formula, space group, case, functional, remark, calculated electronic band gap [eV]
Zr₂InN (112̄0), "R3̄m, No. 166", 4.9-Å-thick slab, HSE06, -, 0.00
Ta₂CrS₅Se, "Cm, No. 8", -, HSE06+D3(BJ), -, 0.00
Rb₂H₂Te, "C2/c, No. 15", -, r2SCAN+D3(BJ)-ATM+SOC, -, 3.38
ordered Cd₀.₅Zn₀.₅S (010), "Pmc2₁, No. 26", 20.6-Å-thick slab, r2SCAN+D3(BJ), -, 2.13
YGaGe (112̄0), "P3m1, No. 156", 8.2-Å-thick slab, r2SCAN+D3(BJ)-ATM, -, 0.00
CaAg₂Ge₂, "I4/mmm, No. 139", -, HSE06, -, 0.00
CsRbMgCrH₆, "P3m1, No. 156", -, r2SCANh, -, 1.60
MgBi₂ (100), "C2/m, No. 12", 10.2-Å-thick slab, PBEsol, -, 0.00
Mg₂Zn₃STe₄, "R3m, No. 160", -, HSEsol, -, 1.99
Ir₂AuZn₃ (101), "P4/mmm, No. 123", 11.6-Å-thick slab, HSE06, -, 0.00
Ni₆AuZn₅ (001), "P2/m, No. 10", 6.2-Å-thick slab, HSE06, -, 0.00
Co₂PdNi₅ (112̄0), "R3m, No. 160", 5.0-Å-thick slab, PBEsol, -, 0.00
Ti₃In (110), "Fm3̄m, No. 225", 6.9-Å-thick slab, v2-sregTM, -, 0.00
Pd₅Ni₇, -, "(100) slab, ~12 Å thick ({10-12} of the parent hexagonal lattice)", HSE06, -, 0.00
Mg₄NbSbAs₆, "Cm, No. 8", -, PBEsol+DMFT, -, 0.28
ordered In₀.₇₅Al₀.₂₅Sb (100), "C2/m, No. 12", 14.0-Å-thick slab, PBEsol, -, 0.00
Ir₄Rh₃, "Fmmm, No. 69", -, HSE06, -, 0.00
Hf₂Ti₂Se₅Te₃, "Pm, No. 6", -, LDA, -, 0.00
BaPbHfNbO₆, "F4̄3m, No. 216", -, r²SCAN, -, 0.00
Ag3PSe4, Pmn21, "(100) surface, 15.7 Å film", HSE12, -, 2.15
HfTiNiSi2, I-4m2, "(100) surface, 3.8 Å film", r²SCAN, doubtful: the gap is so narrow that the bands may be crossed or inverted, 0.10
YAsSe (010), "Pnma, No. 62", 3.9-Å-thick slab, HSE06, -, 0.83
ordered LaGa₀.₅Al₂.₅ (010), "Amm2, No. 38", 13.2-Å-thick slab, PBEsol, -, 0.00
Rh₅CuAl₆ (001), "Immm, No. 71", 19.1-Å-thick slab, r2SCAN+rVV10+SOC, -, 0.00